Calculated properties

Formula & Space group & Functional & Maximum first-shell bond length around chlorine [Å] \\
\hline
AgInAsCl & I212121, #24 & DFT (PBEsol) & 2.815 \\